Calculated properties

crystal  symmetry  case  functional  remark  anisotropic ¹⁸³W hyperfine coupling constant b (A∥ = a + 2b) [MHz]
ordered Hf0.5Zr0.5O2  Pc, no. 7  complex of a substitutional La impurity at the Zr site and a substitutional W impurity at the Hf site, polar orthorhombic phase, Hf and Zr in alternate (001) planes, charge -2, spin 3/2, about C1 symmetry, nucleus: W with 6 O at 2.05 to 2.21 Å, part of the defect and with the most spin  hybrid DFT (HSE06)  transition-metal guests' couplings missed their lab check; the orbital term is left out, and may be large; the isotropic part lacks core polarization; in a test radical the isotropic part was over 25% off the all-electron value  -2.99